Simulation summary

r²SCAN predicts that an O atom (bonded to 1 Ga and 3 Zn; 2.82 Å from the defect) at an O vacancy holding one H (charge -1; as H on metal; the missing O was bonded to 2 In and 2 Zn; nearest metals Zn at 2.1 Å, In at 2.2 Å, In at 2.3 Å, Zn at 2.3 Å and Ga at 3.4 Å) in amorphous InGaZnO4 of low density (5.24 g/cm³) (remark: such values missed their lab check; a learned potential made the glass; it may ionize in a larger cell; metals trap two of the electrons, and in HSE06 such forms are almost never as stable as charge +1) has a quadrupole coupling C_Q of ¹⁷O of -3.00 MHz and a field-gradient asymmetry η of 0.54.